Calculated properties

When the reaction [C4H9S]* + ZrCl4 → Cl* + [C4H9S]ZrCl3* at a full inhibitor layer of butanethiol (bound by BuSH → C4H9S* + ½ H2; 6.1 per nm²), less one molecule per cell, on bare W(110) (1.48 nm² cell) is calculated with rev-vdW-DF2//r2SCAN+rVV10 (remark: not checked against measurements; the reference layer relaxed to a lower form; the top may be a constrained point on the way into the layer), the transition-state energy relative to the separated reactants is 0.64 eV.
When the reaction Si(NCO)4 → Si(NCO)3* + NCO* on clean Cu(111) (0.88 nm² of surface per supercell) is calculated with r2SCAN+rVV10 (remark: an unconfirmed saddle), the Bader charge on the reacting Cu atom in the transition state is -0.09 e, the Bader charge on the reacting Si atom in the transition state is 3.04 e and the Bader charge on the reacting N atom in the transition state is -1.69 e.
When the reaction Ru(EtCp)2 → C14H17Ru* + H* (by C-H scission, on the surface's metal atoms; Ru(EtCp)2 = bis(ethylcyclopentadienyl)ruthenium) at a full inhibitor layer of (dimethylamino)dimethyl(octyl)silane (bound by SiMe2(nOct)(NMe2) → SiC12H28N* + ½ H2; 1.1 per nm²) on bare TiN(100) slab (cell footprint 1.78 nm², gas pressure set to 10 Pa) is calculated with transition-state theory on r2SCAN+rVV10 (remark: not checked against measurements; its electronic state is in doubt; with estimated vibrations), the Arrhenius E$_a$ of the reaction from the adsorbed state at 250 °C is 1.60 eV, the log10 A (s⁻¹), reaction from the adsorbed state, 250 °C is 13.5 and the log10 of the forward rate constant from the adsorbed state (s⁻¹) at 250 °C is -2.0.
We ran r2SCAN+rVV10 on the reaction O-H* + HfCp(NMe2)3 → O-Hf(C5H5)(NMe2)2* + HNMe2 (HfCp(NMe2)3 = (cyclopentadienyl)tris(dimethylamido)hafnium) at a full inhibitor layer of octylphosphonic acid (bound by OctPO3H2 + OH* → PC8H17O3* + H* + H2O; 5.0 per nm²), less one molecule per cell, on a-HfO$_2$ slab with 6.7 surface OH per nm² (1.19 nm² of surface per supercell) (remark: not checked against measurements; from a constrained structure, not a true saddle; one patch of a glass that a learned potential made; the reference layer relaxed to a lower form) and found that its transition-state energy relative to the separated reactants is 6.72 eV, its transition-state energy relative to the adsorbed state is 7.50 eV and its shift of the transition-state energy by the inhibitor, inhibited less uninhibited surface, each at its best site is 8.45 eV.
When the reaction Hf(MeCp)2Me2 → HfC13H17* + CH3* (Hf(MeCp)2Me2 = dimethylbis(methylcyclopentadienyl)hafnium) on amorphous MoO3 with 4.1 OH per nm² (a model of molybdenum's native oxide) (1.46 nm² cell, gas at 10 Pa) is calculated with transition-state theory on r2SCAN+rVV10 (remark: this method missed its lab check on sticking probabilities; a higher saddle may lie on the way; a spin crossing wasn't calculated; its electronic state is in doubt; one patch of a glass that a learned potential made; the path was followed in a higher electronic state; with estimated vibrations), the log10 A (s⁻¹), reaction from the adsorbed state, 250 °C is 12.0 and the log10 of the forward rate constant from the adsorbed state (s⁻¹) at 250 °C is 4.6.
When MoOCl4 adsorbed on non-crystalline SiO$_2$ with an areal fluorine density of 4.1 atoms nm⁻² (1.45 nm² of surface per supercell) is calculated with r2SCAN+rVV10 (remark: one patch of a glass that a learned potential made; the slab has a lower form), the Δμ$_z$ of the cell on adsorption, with z along the outward normal and positive meaning positive end outward is 0.02 e Å, the ΔE$_{ZPE}$ of adsorption is 0.02 eV and the harmonic ΔS of adsorption at 250 °C and 1 bar is -172 J/(mol K).
We ran transition-state theory on optB88-vdW//r2SCAN+rVV10 on the reaction [C8H18O3P]H* + MoCl5 → [C8H18O3P]MoCl4* + HCl at a full inhibitor layer of octylphosphonic acid (bound by OctPO3H2 → OctPO3H2*; 4.5 per nm²) on a-Al$_2$O$_3$ slab with 7.2 surface OH per nm² (cell footprint 1.11 nm², gas pressure set to 10 Pa) (remark: not checked against measurements; from a constrained structure, not a true saddle; one patch of a glass that a learned potential made; the reference layer relaxed to a lower form; the slab has a lower form; with estimated vibrations) and found that its Arrhenius E$_a$ of the reaction from the adsorbed state at 400 °C is 2.65 eV, its log10 of the forward rate constant from the adsorbed state (s⁻¹) at 400 °C is -9.5 and its log10 of the reactive sticking probability at 400 °C is -22.5.
We ran r2SCAN+rVV10 on the reaction Zr(NMe2)4 → Zr(NMe2)4* (between the inhibitors; Zr(NMe2)4 = tetrakis(dimethylamido)zirconium) at a full inhibitor layer of butanethiol (bound by BuSH + OH* → C4H9S* + H2O; 3.0 per nm²), less one molecule per cell, on hydroxylated m-ZrO$_2$(-111) with 4.5 × 10¹⁴ bridging OH/cm² (1.33 nm² of surface per supercell) (remark: not checked against measurements; a lower path may exist; the top may be a constrained point on the way into the layer) and found that its transition-state energy relative to the separated reactants is -0.85 eV and its transition-state energy relative to the adsorbed state is 0.74 eV.
When the reaction N-H* + Hf(MeCp)2Me(OMe) → N-Hf(MeCp)2Me* + MeOH (Hf(MeCp)2Me(OMe) = methoxo(methyl)bis(methylcyclopentadienyl)hafnium) on amorphous Si3N4 with 4.3 F and 4.3 NH per nm² (1.16 nm² cell, gas at 10 Pa) is calculated with transition-state theory on HSE06-D3(BJ)//r2SCAN+rVV10 (remark: not checked against measurements; its edge-sharing tetrahedra may be unusually reactive; one patch of a glass that a learned potential made; the slab has a lower form; with estimated vibrations), the E$_a$ for desorption of the gaseous product (Arrhenius, 250 °C) is 0.48 eV and the decadic logarithm of the rate constant for release of the gaseous product from the surface in s⁻¹ at 250 °C is 11.6.
We ran r2SCAN+rVV10 on bis(ethylcyclopentadienyl)ruthenium adsorbed on a full inhibitor layer of acetone (bound by acetone → C3H5O* + ½ H2; 4.4 per nm²), less one molecule per cell, on clean Ru(0001) (1.57 nm² of surface per supercell) and found that its closest-contact distance r$_{min}$ from adsorbate H to inhibitor H is 2.07 Å, its z-position of the precursor Ru relative to the top heavy atom of the undisturbed layer is 1.8 Å and its Bader charge of the adsorbate is -0.02 e.
We ran r2SCAN+rVV10 on the reaction MoOCl3* + H2 → MoHCl3(OH)* on amorphous TiO2 with 4.1 OH per nm², carrying the product of O-H* + MoOCl4 → O-MoOCl3* + HCl (1.46 nm² cell) (remark: not checked against measurements; one patch of a glass that a learned potential made) and found that its transition-state energy relative to the adsorbed state is 1.72 eV, its transition-state energy relative to the separated reactants is 1.65 eV and its ΔE$_{rxn}$ (separated reactants → adsorbed products) is 0.58 eV.
We ran transition-state theory on optB88-vdW//r2SCAN+rVV10 on the reaction C4H9S* → C4H9* + S* at a full inhibitor layer of butanethiol (bound by BuSH → C4H9S* + H*; 5.1 per nm²) on clean C54-TiSi$_2$(001) (1.57 nm² of surface per supercell) (remark: r2SCAN+rVV10 missed its lab check on layers' densities and losses; the slab has a lower form; with estimated vibrations) and found that its E$_a$(forward, 250 °C) in the Arrhenius rate law is 0.93 eV, its log10 of the forward rate constant in s⁻¹ at 250 °C is 4.7 and its log₁₀ of the forward reaction rate per surface site (s⁻¹) at 250 °C, back reaction ignored is 4.7.
We ran HSE06-D3(BJ)//r2SCAN+rVV10 on the reaction MoH2(C5H5)* + H2 → MoH3(C5H5)* + H* (with that H on an atom that held the fragment) on amorphous WO3 with 4.1 OH per nm² (a model of tungsten's native oxide), carrying the product of O-H* + MoCp2H2 → O-MoH2(C5H5)* + CpH (1.46 nm² of surface per supercell) (remark: not checked against measurements; its electronic state is in doubt; one patch of a glass that a learned potential made) and found that its reaction energy to the adsorbed products relative to the separated reactants (annealed surface) is -0.63 eV.
When MoO2Cl2 adsorbed on a full inhibitor layer of aniline (bound by aniline → C6H6N* + ½ H2; 3.4 per nm²), less one molecule per cell, on bare W-terminated (0001) WC (cell footprint 0.88 nm², gas pressure set to 10 Pa) is calculated with transition-state theory on r2SCAN+rVV10 (remark: not checked against measurements; the layer has a lower form; with estimated vibrations), the base-10 logarithm of the equilibrium fractional coverage of the intact adsorbate at 400 °C, without reactions is 0.0.
When the reaction MoO2Br2 → MoO2Br* + Br* on disordered RuO$_2$ layer on Ru(0001), with 3.8 OH per nm² (a model of ruthenium's native oxide) (cell footprint 1.57 nm², gas pressure set to 10 Pa) is calculated with transition-state theory on optB88-vdW//r2SCAN+rVV10 (remark: r2SCAN+rVV10 missed its lab check on sticking probabilities; includes a change of the surface's moments; its electronic state is in doubt; one patch of a glass that a learned potential made; the adsorbed molecule has a nearly broken bond; the saddle may be that of another motion; with estimated vibrations), the log10 of the forward rate constant from the adsorbed state (s⁻¹) at 250 °C is 3.3.